Q: What does r²SCAN give for K2CAsPO7 [P21/m]?
A: The mean atomic volume is 16.8 Å³/atom.

Task: estimate the r²SCAN result for Na3In3SnO8 [R-3m].
Answer: computed lowest direct bandgap 2.85 eV and computed Eg (with SOC) 2.85 eV